Computed values

* TaMoN$_2$ (space group P-6m2): LDA density of states N(E) averaged over approximately E$_F$ ± 0.2 eV 0.403 states/eV per atom
* Zr$_2$VW$_3$ (space group Cmmm): GGA-PBEsol density of states N(E) averaged over approximately E$_F$ ± 0.2 eV 1.042 states/eV per atom
* Fe$_2$O$_3$ (iron(III) oxide) (space group R-3c): GGA-PBE density of states N(E) averaged over approximately E$_F$ ± 0.2 eV 0.785 states/eV per atom, spin polarization near the Fermi level -98.66 %, maximum site-projected spin moment 0.864 μ_B [expt.: ordered moment = 5 μB (α, corundum, for Fe, approximate, neutron diffraction)]
* Bi2RuFeO6 (space group R3): r²SCAN density of states N(E) averaged over approximately E$_F$ ± 0.2 eV 0.358 states/eV per atom, spin polarization near the Fermi level -99.98 %, maximum site-projected spin moment 3.935 μ_B
* Co2PBr (space group P-6m2), -1.5% biaxial strain in the (0001) plane, other dimensions held: r²SCAN (remark: doubtful) density of states N(E) averaged over approximately E$_F$ ± 0.2 eV 0.304 states/eV per atom
* Cu3Ga3Sn2 (space group P4mm): r2SCAN+rVV10 density of states N(E) averaged over approximately E$_F$ ± 0.2 eV 0.376 states/eV per atom
* AgGaOSe (space group R3m): GGA-PBEsol density of states N(E) averaged over approximately E$_F$ ± 0.2 eV 0.241 states/eV per atom, average band velocity magnitude at E$_F$ 4.373 10⁵ m/s
* Sc2ZnSi (space group P4/mmm), at 3 GPa: LDA density of states N(E) averaged over approximately E$_F$ ± 0.2 eV 0.624 states/eV per atom, average band velocity magnitude at E$_F$ 2.877 10⁵ m/s
* Mn2SnS4 (space group Cmmm): GGA-PBEsol (remark: doubtful) density of states N(E) averaged over approximately E$_F$ ± 0.2 eV 0.101 states/eV per atom
* ordered Hf$_{1.5}$Zr$_{0.5}$CN (space group Pm), +0.5% uniaxial strain along [001]: GGA-PBEsol density of states N(E) averaged over approximately E$_F$ ± 0.2 eV 0.249 states/eV per atom, strain energy 0.419 meV atom⁻¹, uniaxial normal stress (compression negative) 2.276 GPa
* ZrTi4N5 (space group Immm): AM05 density of states N(E) averaged over approximately E$_F$ ± 0.2 eV 0.410 states/eV per atom
* MnNbAs$_2$ (space group P-3m1), +1% biaxial strain in the (0001) plane: GGA-PBEsol density of states N(E) averaged over approximately E$_F$ ± 0.2 eV 0.651 states/eV per atom, average band velocity magnitude at E$_F$ 2.998 10⁵ m/s, spin polarization near the Fermi level -22.71 %, maximum site-projected spin moment 2.238 μ_B, strain energy 1.269 meV atom⁻¹, mean in-plane stress σ$_∥$ (positive = tensile) 1.180 GPa